Simulation summary

orthorhombic Ca$_6$Tl$_5$ (Immm); r2SCAN+rVV10 (remark: the magnetic order is undecided); highest magnetic moment on any atom: 0.13 μB; spontaneous magnetization: 0.03 T; magnitude of the spin polarization at the Fermi level: 47 %; min(E$_{non}$-FM) − E$_{FM}$: 2 meV per magnetic atom